When SrPtZn2 in R-3m is calculated with HISS, the D(E) averaged from about 0.2 eV below to about 0.2 eV above EF is 0.423 states/eV per atom and the mean magnitude of the group velocity on the Fermi surface is 6.940 10⁵ m/s.